crystal  space group  system  functional  remark  result
HfTeHI  R3m  -  TASK  -  hole conductivity effective mass (directional harmonic mean) 0.605 m0
Hf₂Ni₂AlSb  I4̄2d  -  HSE06  -  bulk modulus B 139 GPa
Rh₇Pt  Fm3̄m  copper on the platinum site, sublattice concentration 1/4  r²SCAN  -  ΔE_sub 0.5 eV
Ti3TaS2Te5Se  Pm  -  mBEEF  -  density of states within about 0.4 eV of the Fermi energy 0.487 states/eV per atom
NaPS₃  P2₁/m  chlorine on the sulfur site (site 1 of 5), sublattice concentration 1/24  r²SCAN+rVV10  -  theoretical widest DOS gap near the Fermi level E_F 0.885 eV; theoretical highest occupied to lowest unoccupied eigenvalue gap 0.885 eV
ScNbRuRh  F4̄3m  (110) facet, d_slab = 13.4 Å  LDA  doubtful  density of states within about 0.2 eV of the Fermi energy 0.796 states/eV per atom
YCuSi  Pmmm  neutral copper vacancy, supercell size: 24 atoms  r²SCAN  -  density of states within about 0.4 eV of the Fermi energy 0.464 states/eV per atom
HfZr2N  Immm  (100) surface, 9.9 Å film  r²SCAN  -  nearest-neighbor distance averaged over all atoms 2.195 Å; film thickness t from the outermost nuclear positions 8.616 Å; shortest nearest-neighbor distance 2.161 Å
Cu₃Al₄  R3̄m  (112̄0) facet, d_slab = 5.6 Å  EAM (force field)  -  specific surface energy 1.3 J/m2
Ni2Ag2Cu2Al9  P3m1  neutral Ni vacancy (site 2 of 2), 45-atom cell, from the pure elements  r²SCAN  -  formation enthalpy 2.1 eV
CdO  -  (101) film, about 10 Å thick, with Zn for the outermost Cd  HSE06  -  EA 4.5 eV
NaLiMnIBr3  P1  -  r²SCAN  doubtful  m_e* 4.28 m0
Ti₂Au₂C  R3̄m  (101̄1) facet, d_slab = 7.9 Å  HISS  doubtful: it includes the strain energy of another functional's geometry  specific surface energy 1.7 J/m2
Ca2HFBr2  P-4m2  -  SevenNet-0+D3(BJ) (machine-learned potential)  -  bulk modulus B 30 GPa
TaVNi6  Pmm2  -  r²SCAN  -  theoretical VBM–CBM gap 0.0 eV
AuAlS₂  P2/c  (010) facet, d_slab = 3.5 Å  r²SCAN+rVV10  -  EA 3.4 eV
KSrNb₂O₆  Cmmm  carbon on the oxygen site (site 1 of 2), sublattice concentration 1/18  BEEF-vdW  -  density of states within about 0.4 eV of the Fermi energy 0.136 states/eV per atom
LaV₂Si₂C  P4/mmm  aluminum on the silicon site, sublattice concentration 1/8  HSEsol  -  density of states within about 0.4 eV of the Fermi energy 0.386 states/eV per atom
Sn₂In₃AuS₈  R3m  neutral sulfur vacancy (next to 3 In and 1 Sn), supercell size: 28 atoms  r²SCAN  -  density of states within about 0.4 eV of the Fermi energy 0.093 states/eV per atom
La3Co2Ga3  C2/m  (010) surface, 10.9 Å film  rMS-RPBEl  -  density of states within about 0.2 eV of the Fermi energy 0.744 states/eV per atom
InAl₃BAs₅  R3m  gallium on the indium site, sublattice concentration 1/4  HSE12s  -  theoretical widest DOS gap near the Fermi level E_F 0.485 eV; theoretical highest occupied to lowest unoccupied eigenvalue gap 0.485 eV
AgCuIn₂Se₂Te₂  C2  -  HSE12  -  theoretical VBM–CBM gap 1.1 eV
Pb8S5Se3  Pm  neutral Pb-on-S antisite (site 1 of 5), 32-atom cell  r²SCAN  -  total magnetic moment per cell 1.905 μ_B; highest spin moment of any atom 0.473 μ_B
Ba2RuAlO6  R-3m  neutral Ru-on-Al antisite (site 1 of 2), 40-atom cell  HSE06  not the ground state  theoretical highest occupied to lowest unoccupied eigenvalue gap 0.000 eV; total magnetic moment per cell 13 μ_B; highest spin moment of any atom 2.053 μ_B